First-principles data

With DFT-r2SCAN, we obtain for Ho5Os2Te2 (space group Cmce, #64) a heat of formation of -0.9 eV per atom.
With DFT-r2SCAN, we obtain for Sc2NbN3 (space group I4/mmm) a heat of formation of -1.9 eV per atom.
With r2SCAN+rVV10, we obtain for Y4InSe6 (space group Cmcm, #63) a heat of formation of -1.9 eV per atom.
Calculations on CaMgAu (space group Pnma, #62) with DFT-r2SCAN yield a heat of formation of -0.7 eV per atom.
With r2SCAN+rVV10, we obtain for Pt3Bi4Te2 (space group P3, #143) a heat of formation of -0.3 eV per atom.
Calculations on Ag16CuIn15Te24Se8 (space group P1, #1) with r2SCAN+rVV10 yield a heat of formation of -0.3 eV per atom.
Calculations on Y4ZnTe3 (space group R-3m, #166) with r2SCAN+rVV10 yield a heat of formation of -1.2 eV per atom.
Calculations on Tl2Ag2TiS4 (space group I-42m, #121) with r2SCAN+rVV10 yield a heat of formation of -0.7 eV per atom.
Calculations on Hf2ZrN4 (space group Cmcm, #63) with r2SCANh yield a heat of formation of -1.9 eV per atom.
Calculations on Zn3Mo2O9 (space group P21/m) with r2SCAN+U yield a heat of formation of -1.9 eV per atom.
With r2SCAN+rVV10, we obtain for zircon-type ZrSiO4 a heat of formation of -3.5 eV per atom. In the lab, it shows a formation enthalpy of -2033.4 kJ/mol (zircon).
With r2SCAN+rVV10, we obtain for Hf6ON (space group R-3, #148) a heat of formation of -1.3 eV per atom.